With PBEsol+DMFT, we obtain for quaternary Heusler MnCoNiSn (#216) (+1% biaxial strain parallel to (001)) a largest long-lived d-shell local moment in the paramagnetic state of 3.627 μB and a largest equal-time local magnetic moment of any d shell of 3.761 μB. With PBEsol+DMFT, we obtain for Sc3TiN4 (#65) a largest long-lived d-shell local moment in the paramagnetic state of 0.091 μB, a largest equal-time local magnetic moment of any d shell of 1.349 μB and a quasiparticle mass renormalization of 1.078. Calculations on Ti2InP (P63/mmc) with PBEsol+DMFT yield a largest long-lived d-shell local moment in the paramagnetic state of 0.103 μB, a largest equal-time local magnetic moment of any d shell of 1.645 μB and a quasiparticle mass renormalization of 1.213. With PBEsol+DMFT, we obtain for W2TiSiC4 (P3m1) (+2% biaxial strain in the (0001) plane, other dimensions held) a largest long-lived d-shell local moment in the paramagnetic state of 0.060 μB, a largest equal-time local magnetic moment of any d shell of 1.474 μB and a quasiparticle mass renormalization of 1.021. Calculations on W3MoC2Si2 (P3m1) with PBEsol+DMFT yield a largest long-lived d-shell local moment in the paramagnetic state of 0.131 μB, a largest equal-time local magnetic moment of any d shell of 1.746 μB and a quasiparticle mass renormalization of 1.034. Calculations on GdCuMnGe2 (#119) with PBEsol+DMFT yield a largest long-lived d-shell local moment in the paramagnetic state of 2.945 μB and a largest equal-time local magnetic moment of any d shell of 3.223 μB. Calculations on CrNi3 (#221) (at the lattice parameters of CrIr3) with PBEsol+DMFT yield a largest long-lived d-shell local moment in the paramagnetic state of 4.236 μB and a largest equal-time local magnetic moment of any d shell of 4.342 μB. Calculations on CaLu2Ru (#123) with PBEsol+DMFT yield a largest long-lived d-shell local moment in the paramagnetic state of 0.030 μB, a largest equal-time local magnetic moment of any d shell of 1.436 μB and a quasiparticle mass renormalization of 1.020. With PBEsol+DMFT, we obtain for Co2PdPt5 (#139) (+2.4% uniaxial deformation along [001], cell otherwise fixed) a largest long-lived d-shell local moment in the paramagnetic state of 1.794 μB, a largest equal-time local magnetic moment of any d shell of 1.991 μB and a quasiparticle mass renormalization of 4.164. With PBEsol+DMFT, we obtain for MgRh2PdB (#123) a largest long-lived d-shell local moment in the paramagnetic state of 0.167 μB, a largest equal-time local magnetic moment of any d shell of 1.166 μB and a quasiparticle mass renormalization of 1.246. Calculations on A15 V3Au with PBEsol+DMFT yield a largest long-lived d-shell local moment in the paramagnetic state of 0.491 μB, a largest equal-time local magnetic moment of any d shell of 1.973 μB and a quasiparticle mass renormalization of 1.486. Calculations on TiRhAg2Al8 (P422) with PBEsol+DMFT yield a largest long-lived d-shell local moment in the paramagnetic state of 0.260 μB, a largest equal-time local magnetic moment of any d shell of 1.671 μB and a quasiparticle mass renormalization of 1.093.